First-principles data

- Ru4SbAs3S4 [P1]: PET-OMAD-S (machine-learned potential) formation energy per atom -0.51 eV per atom
- Ti2Mo3S10 [Cm], sheet, 1L: r2SCAN+D3(BJ) formation energy per atom -1.09 eV per atom
- ZnMoO4 [C2/m]: BEEF-vdW (remark: doubtful: it includes the strain energy of another functional's geometry) formation energy per atom -1.86 eV per atom; vs measured: ZnMoO4 (P-1): formation enthalpy = -1139.7 kJ/mol
- TiMoCo6Al4 [I4/mmm]: DFT-r2SCAN formation energy per atom -0.38 eV per atom
- InGa4NAs4 [Cm]: PET-OMAD-S (machine-learned potential) formation energy per atom -0.20 eV per atom
- Co3Si2Ge [P-3m1]: WC formation energy per atom -0.32 eV per atom
- Ba4TiSn3S12 [I4mm]: DFT-r2SCAN formation energy per atom -1.37 eV per atom
- Ca2CdSb2 [Pnma]: AM05 (remark: doubtful: it includes the strain energy of another functional's geometry) formation energy per atom -0.80 eV per atom
- LaGa3 [C2/m]: r2SCAN+SOC (remark: doubtful: it includes the strain energy of another functional's geometry) formation energy per atom -0.68 eV per atom
- Ba3Rh3CuIr2Sn6 [F222]: PET-MAD-S 1.6 (machine-learned potential) formation energy per atom -0.55 eV per atom
- Mn7CrCo [Fmm2]: DFT-PBEsol formation energy per atom 0.03 eV per atom
- SnGeBi2Se5 [Cm]: SCAN+rVV10 (remark: doubtful: it includes the strain energy of another functional's geometry) formation energy per atom -0.25 eV per atom
- CaIrIn2 [Cmcm]: DFT-PBEsol formation energy per atom -0.46 eV per atom
- Nb3N2 [R-3c]: DFT-PBEsol formation energy per atom -1.16 eV per atom
- V7Rh [I4/mmm]: DFT-r2SCAN formation energy per atom -0.22 eV per atom
- Ta4Ag7PdCu4 [I4mm]: N12 formation energy per atom 0.18 eV per atom
- FeSi2 [Cmce]: r2SCAN+rVV10 (remark: doubtful: it includes the strain energy of another functional's geometry) formation energy per atom -0.31 eV per atom; vs measured: formation enthalpy = -81.2 kJ/mol, or -0.281 eV/atom (β)
- RhPt2Al4 [R-3m]: PET-OMat-S (machine-learned potential) formation energy per atom -1.03 eV per atom
- Li4Al2GaBSe8 [C2]: DFT-HSE06 formation energy per atom -1.03 eV per atom
- VMoSn3Te10 [Cm]: MACE-MPA-0 (machine-learned potential) formation energy per atom -0.18 eV per atom
- ZrNbAlC [P-6m2]: DFT-HSE06 (remark: doubtful: it includes the strain energy of another functional's geometry) formation energy per atom -0.73 eV per atom
- RaSr3S4 [Cmmm]: r2SCAN+rVV10 formation energy per atom -2.44 eV per atom
- IrNi2RuCu2 [C2/m]: MACE-MPA-0 (machine-learned potential) formation energy per atom 0.10 eV per atom
- Y4Si3GeO14 [P21]: LAK (remark: doubtful: it includes the strain energy of another functional's geometry) formation energy per atom -3.39 eV per atom
- ZrTeSe4 [P2/m]: rev-vdW-DF2 formation energy per atom -0.67 eV per atom
- Ca5RhPd4 [P4/mmm]: r2SCAN+rVV10 formation energy per atom -0.56 eV per atom
- BaMnCoP2 [I-4m2]: r2SCAN+rVV10 (remark: doubtful: it includes the strain energy of another functional's geometry) formation energy per atom -0.85 eV per atom
- Al4CS4 [Cmc2_1]: DFT-PBEsol formation energy per atom -0.77 eV per atom
- ZrSnSe4 [Pmn21]: PET-OMat-S (machine-learned potential) (remark: doubtful: it includes the strain energy of another functional's geometry) formation energy per atom -0.78 eV per atom
- Hf3V3Ag4 [Amm2]: DFT-HSE06 formation energy per atom 0.08 eV per atom
- CsRbK2Sr4Bi4 [I4mm]: DFT-r2SCAN formation energy per atom -0.87 eV per atom
- Zr2CoNiSb2 [I-42d]: DFT-HSE06 (remark: doubtful: it includes the strain energy of another functional's geometry) formation energy per atom -0.74 eV per atom